First-principles data

triclinic WVTi3 [#2] | r²SCAN | net magnetic moment: 0.00 μB/atom
MnTiO3 [R-3c] | r²SCAN+U | net magnetic moment: 0.00 μB/atom
triclinic IrCuCa2O6 [#2] | r²SCAN+U | net magnetic moment: 0.00 μB/atom
rhombohedral Nb3PuK2O12 [#166] | r²SCAN | net magnetic moment: 0.00 μB/atom